Simulation summary

EAM (force field) gives CuAg<sub>6</sub> in C2/m (+3.6% shear, axes [100] and [010]) an energy relative to the unstrained cell of 3.088 meV/atom and a shear stress of 1.695 GPa.

MACE-MPA-0 (machine-learned potential) gives Nb<sub>2</sub>WGe<sub>2</sub>Si<sub>4</sub> in C2/m (uniaxial strain ε = +1% along [001]) an energy relative to the unstrained cell of 1.755 meV/atom and a uniaxial stress, positive in tension of 3.800 GPa.

r2SCAN meta-GGA predicts that SnGa<sub>2</sub>Te in I-42d (uniaxial strain ε = +1.5% along [100]) has an energy relative to the unstrained cell of 0.954 meV/atom and a uniaxial stress, positive in tension of 0.733 GPa.

r2SCAN meta-GGA predicts that Zn<sub>4</sub>Hg<sub>3</sub>Te<sub>7</sub> in R3m (-3% isotropic strain within the (0001) plane) has an energy relative to the unstrained cell of 15.77 meV/atom and a mean in-plane stress, positive in tension of -2.724 GPa.

DFT (PBEsol) predicts that pyrite-type ZnO<sub>2</sub> (uniaxial strain ε = -3% along [111]) has an energy relative to the unstrained cell of 4.989 meV/atom and a uniaxial stress, positive in tension of -5.170 GPa.

PET-MAD-S 1.6 (machine-learned potential) gives AgPtIr<sub>2</sub>W<sub>4</sub> in Pmm2 (-1% isotropic strain within the (001) plane) an energy relative to the unstrained cell of 5.046 meV/atom and a mean in-plane stress, positive in tension of -5.430 GPa.

CHGNet 0.3.0 (machine-learned potential) gives IrCaO<sub>3</sub> in P6<sub>3</sub>22 ((0001) plane strained biaxially by +1.5%, remaining dimensions unchanged) an energy relative to the unstrained cell of 2.705 meV/atom and a mean in-plane stress, positive in tension of 1.915 GPa.

MACE-MPA-0 (machine-learned potential) predicts that PdTe2 in P-3m1 (+2.25% shear strain between [0001] and [1-100]) has an energy relative to the unstrained cell of 0.686 meV/atom and a shear stress of 0.366 GPa.

r2SCAN meta-GGA gives Be<sub>2</sub>KBO<sub>3</sub>F<sub>2</sub> in R-3c (+6.75% shear, axes [11-20] and [0001]) an energy relative to the unstrained cell of 3.729 meV/atom and a shear stress of 1.513 GPa.

DFT (PBEsol) predicts that Ba2HfGeO6 in P4/mmm (+2% uniaxial strain along [100], other dimensions held) has an energy relative to the unstrained cell of 4.785 meV/atom and a uniaxial stress, positive in tension of 5.622 GPa.

PET-OMat-S (machine-learned potential) predicts that Al<sub>2</sub>In<sub>3</sub>P<sub>2</sub>N<sub>2</sub>As in Pm ([001] axis strained by +3%, remaining dimensions unchanged) has an energy relative to the unstrained cell of 8.548 meV/atom and a uniaxial stress, positive in tension of 4.464 GPa.

r²SCAN+rVV10 gives PtSnTiS<sub>6</sub> in P3m1 (+1.6% isotropic strain within the (0001) plane) an energy relative to the unstrained cell of 5.870 meV/atom and a mean in-plane stress, positive in tension of 2.878 GPa.

r2SCAN meta-GGA gives Ta6W5Nb in Immm (-1.5% biaxial strain in the (001) plane) (remark: doubtful) an energy relative to the unstrained cell of 8.745 meV/atom.

DFT (PBEsol) predicts that N-Nb<sub>2</sub>O<sub>5</sub> (-1.5% isotropic strain within the (100) plane) has an energy relative to the unstrained cell of 4.943 meV/atom and a mean in-plane stress, positive in tension of -3.742 GPa.

PET-MAD-S 1.6 (machine-learned potential) gives WTa<sub>2</sub>SiC<sub>4</sub> in P3m1 (+0.75% isotropic strain within the (0001) plane) an energy relative to the unstrained cell of 1.596 meV/atom and a mean in-plane stress, positive in tension of 2.617 GPa.

r2SCAN meta-GGA predicts that pyrite-type SiN<sub>2</sub> (uniaxial strain ε = +1.2% along [001]) has an energy relative to the unstrained cell of 2.177 meV/atom and a uniaxial stress, positive in tension of 8.297 GPa.